DFT results

[r2SCAN ΔSCF on r2SCAN+rVV10 geometries] Mo(110), with half a layer of O in threefold hollows (2×1), W atom (in Cl4W; bonded to 4 Cl, and to 2 O of the surface) of reacted WCl5 (split into Cl4W (on Mo and O) and Cl (on Mo)), coverage 0.89 per nm² (remark: not checked against measurements; other products may be lower; about the mean of a spin-split line; less sure for a transition metal in a compound): initial-state part of the W 4f7/2 shift (relative to W bonded to 6 F in gaseous WF6, after adding the adsorbate-free surface's work function) = -3.46 eV